DFT results

When Y on Mo's site beside a vacancy of Te in free-standing monolayer 2H-MoTe2 is calculated with rev-vdW-DF2 (remark: its spin or shape changed in this method; not checked against measurements), the formation energy when neutral (from hcp Y, bcc Mo and solid Te) is 1.24 eV.
When Te on S's site beside a vacancy of S across the layer in free-standing monolayer 2H-WS2 is calculated with rev-vdW-DF2 (remark: not checked against measurements), the formation energy when neutral (from solid Te and α-S) is 4.39 eV.